{"formula": "AgZn2Ga", "sg": "Imm2", "xc": "r2SCAN meta-GGA", "states at the Fermi level [per eV per atom]": 0.29}
{"formula": "Co2ZnB", "sg": "C2/m", "xc": "r2SCAN meta-GGA", "states at the Fermi level [per eV per atom]": 0.54}